Simulation summary

| crystal | symmetry | system | theory | remark | G_ball/W [G₀/nm] | G_ballistic/A [×10¹⁵ S/m²] | conductance per unit cross section relative to bulk in the ballistic limit | conductivity relative to bulk at the same constant relaxation time | ratio of majority-spin to total ballistic conductance [%] |
|---|---|---|---|---|---|---|---|---|---|
| tantalum(III) nitride (TaN) | Fm-3m, cubic | freestanding (110) thin film (t = 1.09 nm), at 300 K, for charge transport in the [1-10] direction in a slab of 7 atomic planes | PBEsol on rescaled r2SCAN geometries | not checked against measurements | 10.2 | 0.727 | 0.436 | 0.179 | 57 |